DD-PBE0 gives substitutional F at the O site in a-InGaZnO with In:Ga:Zn = 2:1:1 (Fermi level at the conduction band minimum, against ½F2 and ½O2) (remark: a learned potential made the glass; not checked against measurements; some sites trap no further electrons) a std. dev. of formation energy over sites, q = +1 of 0.40 eV.

r2SCAN+rVV10 predicts that the reaction O-SiHCl2* + H2O → O-SiHCl(OH)* + HCl (co-reactant's ligand exchange; following O-H* + SiHCl3 → O-SiHCl2* + HCl; the grafted Si is bonded to one O of the surface) on OH-terminated amorphous InGaZnO4 (6.9 OH/nm²) (1.16 nm² cell) (remark: one patch of a glass that a learned potential made; the saddle covers only part of the step) has a transition-state interatomic distance of the H–Cl bond made in the reaction of 2.01 Å, a transition-state interatomic distance of the Si–O bond made in the reaction of 2.02 Å, a d(O–H) at the TS (bond cleaved) of 1.00 Å, a d(Si–Cl) at the TS (bond cleaved) of 2.72 Å and a minimum possible magnitude of the imaginary frequency at the saddle point of 100 cm^-1.